Calculated properties

formula; space group; theory; result
TaRu2Pt; C2/m; r²SCAN; volume per atom 14.7 Å^3/atom
Hf2Zr3VN6; P-62m; SevenNet-l3i5 (machine-learned potential); min. optical phonon freq. at Γ (imag. as negative) -45.36 cm⁻¹